First-principles data

We ran LAK with a full core hole on r2SCAN geometries on an O atom (neighbours In at 2.01 Å (which has 6 O), In at 2.10 Å (6 O), In at 2.11 Å (6 O)) in amorphous In-Ga-Zn oxide (In:Ga:Zn = 10:1:1) (defect-free, quenched sample 7, 1 eV broadening, energy scale calibrated to ZnO's measured peak) (remark: such values missed their lab check; a learned potential made the glass) and found that its X-ray absorption peak energy Ep (O K edge, 5th of 5 peaks) is 546.1 eV.